DFT results

formula & space group & case & method & remark & result \\
\hline
Rb$_{2}$PdP$_{2}$ & No. 63 & (100) slab, 6.5 Å thick film & HSEsol & - & theoretical E$_{g}$ (direct) 1.151 eV \\
kappa-carbide Co$_{3}$AlC & - & substitutional Si impurity at the Al site, doped with 25% silicon & LDA & - & density of states within about 0.4 eV of the Fermi energy 0.659 states/eV per atom \\
Ti$_{2}$NbCN$_{2}$ & No. 139 & neutral Ti vacancy, supercell of 30 atoms & HSEsol & - & density of states within about 0.4 eV of the Fermi energy 0.222 states/eV per atom \\
Y$_{4}$Rh$_{3}$Au & No. 123 & neutral Au antisite on the Rh site (site 1 of 2), 32-atom simulation cell, with respect to the elemental phases & HSE06 & doubtful: it includes the strain energy of another functional's geometry & E$_{f}$ 0.5 eV \\
In$_{2}$AlNAs$_{2}$ & No. 156 & - & r²SCAN & - & unit-cell edge length a 3.944 angstrom; c 9.799 angstrom; D$_{calc}$ 5.288 g/cm^3; average distance from each atom to its closest neighbor 2.326 angstrom; minimum distance between any two atoms 2.160 angstrom \\
Ti3MoSi4 & Cmc21 & neutral Mo vacancy, 32-atom cell, from the pure elements & MACE-MPA-0 (machine-learned potential) & - & E$_{f}$ 1.8 eV \\
Fe$_{7}$Co & No. 139 & (100) slab, 5.9 Å thick film & HSE06 & - & magnetic moment per atom 2.8 Bohr magnetons per atom \\
MnIr2Ni6 & P-1 & (001) surface, 21.6 Å film & GGA-PBEsol & not the ground state & magnetic moment per atom 0.4 Bohr magnetons per atom \\
LaMn$_{3}$Ge$_{2}$ & No. 194 & - & WC & - & density of states within about 0.4 eV of the Fermi energy 1.018 states/eV per atom; spin polarisation near the Fermi level -31.13 %; maximum local spin moment 2.782 μ_B \\
Pd$_{4}$Pt$_{4}$Zn$_{3}$ & No. 8 & - & MS-B86bl & doubtful: it includes the strain energy of another functional's geometry & E$_{f}$ -0.3 eV atom⁻¹ \\
RbGaPH & No. 156 & (11-20) slab, 7.9 Å thick film & HISS & - & theoretical bandgap 2.6 eV \\
AgHg2AlTe4 & I-42m & Pb substituting for Ag, 1 in 4 & LDA & doubtful: it includes the strain energy of another functional's geometry & substitution energy 0.6 eV \\